{"compound": "Mg8Mo16O55Te", "space_group": "P1", "method": "hybrid DFT (HSE06)", "computed VBM–CBM gap [eV]": 2.78}
{"compound": "PbO (lead(II) oxide)", "space_group": "Pnma", "method": "r²SCAN+rVV10", "ΔH_f [eV per atom]": -1.24, "lab value": "PbO (red, P4/nmm): formation enthalpy -218.99 kJ/mol (298 K)"}